Computed values

[TASK] an N vacancy with added 2 H near the interface of Si3N4 on the polar faces of GaN, 1.4 Å into the GaN from interface 1, the Ga face, (0001), of GaN against Si3N4 (remark: one site in one model; a metastable level in HSE06; its depth differs with its charge; the same calculation in HSE06 missed its lab check): (0/-1) charge transition level above the VBM of GaN = 2.76 eV